At the r2SCAN+rVV10 with HSE06 band edges level, a cubic tantalum nitride (100)/copper aluminum ditelluride (001) Schottky contact (remark: this method failed a lab check: a barrier's change between two metals on one substrate) shows an n-type Schottky barrier of 1.67 eV and a p-type Schottky barrier of 0.44 eV.
According to r2SCAN+rVV10, aluminum(111) deposited on lanthanum scandate (100) (remark: this method failed its lab check) has a W_sep of 1.19 J m-2, a work of adhesion (lesser of the work of separation and twice the metal surface energy) of 1.19 J m-2 and a Young contact angle θY of 81 °.
At the r2SCAN+rVV10 with HSE06 band edges level, Fm-3m PbS(100) on P4/nmm LaCuOSe(100) shows a VBO (film − the substrate) of 0.42 eV.
At the r2SCAN+rVV10 level, zirconium digermanide (010) deposited on tin(IV) fluoride (001) shows a minimum interfacial distance of 1.90 angstrom and an interface dipole of -3.27 eV.
At the HSE06 + spin-orbit coupling level, indium arsenide/Al0.5625In0.4375As on InP(001) shows a CBO (second layer − the first layer) of 0.780 eV, a VBO (first layer − the second layer) of 0.429 eV, a calculated bandgap of the first layer of 0.319 eV and a calculated bandgap of the second layer of 1.528 eV.
At the a dielectric-dependent hybrid + spin-orbit coupling level, silver tantalate/Ba0.5Sr0.5Sn0.5Ti0.5O3 on AgTaO3(001) shows a VBO (first layer − the second layer) of 0.818 eV, a calculated bandgap of the first layer of 3.324 eV and a calculated bandgap of the second layer of 5.313 eV.
According to r2SCAN+rVV10 with HSE06 band edges, the hafnium silicate (110)/Na4OI2(001) heterojunction has a VBO (film − the substrate) of -3.57 eV and a CBO (film − the substrate) of 0.00 eV.
At the r2SCAN+rVV10 level, hafnium nitride (100) deposited on thorium(IV) phosphide (100) shows a minimum interfacial distance of 2.58 angstrom and an interface dipole of -0.44 eV.
According to r2SCAN+rVV10, the niobium(100)–ML tungsten disulfide interface (remark: the sheet didn't stay whole) has an unrelaxed work of adhesion of 2.386 J m-2, an out-of-plane spacing between the 2D layer and the electrode of 2.177 angstrom, a work function Φ of the contact of 3.653 eV and a change in vacuum level upon adsorption of the 2D material of 0.853 eV.
According to r2SCAN+rVV10, ZrW2(110) deposited on chromium disilicide (10-10) has a minimum interfacial distance of 2.43 angstrom.
According to r2SCAN+rVV10, KInTe2(110) deposited on cesium hexachloroplatinate (111) has a W_sep of 0.33 J m-2, a minimum interfacial distance of 3.20 angstrom and an interface dipole of -1.01 eV.
According to r2SCAN+rVV10, dihafnium sulfide (0001) deposited on MgPd(111) has a W_sep of 3.61 J m-2, a minimum interfacial distance of 2.57 angstrom and a contact potential difference V_CPD of 0.05 eV.
According to r2SCAN+rVV10, tin(100) deposited on calcium molybdate (001) (remark: this method failed a lab check: a work of adhesion's change between two substrates) has a W_sep of 0.33 J m-2, a work of adhesion (lesser of the work of separation and twice the metal surface energy) of 0.33 J m-2 and a Young contact angle θY of 116 °.
At the r2SCAN+rVV10 level, titanium nitride (001) deposited on W-terminated tungsten carbide (0001) shows a W_sep of 2.56 J m-2, a work of adhesion (lesser of the work of separation and twice the metal surface energy) of 2.56 J m-2, a Young contact angle θY of 64 ° and a vertical distance across the interface of 2.26 angstrom.
According to r2SCAN+rVV10, F-43m BN(110) on I-42m Cu2ZnGeS4(001) has a W_sep of 0.55 J m-2, a minimum interfacial distance of 2.07 angstrom and an interface dipole of -0.81 eV.
According to r2SCAN+rVV10, ruthenium(0001) deposited on diplatinum silicide (100) has a W_sep of 4.17 J m-2, a work of adhesion (lesser of the work of separation and twice the metal surface energy) of 4.17 J m-2, a Young contact angle θY of 73 ° and a vertical distance across the interface of 2.07 angstrom.